a free-standing (010) film of 6 cation layers cut from monoclinic (P21/c) ZrO2, with 2 × (O replaced by NH) on each face per 27 Å² cell by PBEsol on r2SCAN+rVV10 geometries (remark: not checked against measurements; sensitive to the arrangement of H) -> size of the vacuum-level shift from one face to the other 0.00 eV
a free-standing (101) film of 5 cation layers cut from tetragonal (P42/nmc) Hf0.5Zr0.5O2, indexed on a 3.6 × 3.6 × 5.2 Å cell, Hf and Zr in alternate planes, with 1 H2O taken up on each face per 45 Å² cell by PBEsol on r2SCAN+rVV10 geometries (remark: not checked against measurements; sensitive to the arrangement of H) -> size of the vacuum-level shift from one face to the other 0.04 eV
unsupported 5-cation-layer HfO2 (-111) slab cleaved from the monoclinic P21/c phase, HCl uptake: 1 per 44 Å² per face by PBEsol on r2SCAN+rVV10 geometries (remark: not checked against measurements; sensitive to the arrangement of H) -> size of the vacuum-level shift from one face to the other 0.00 eV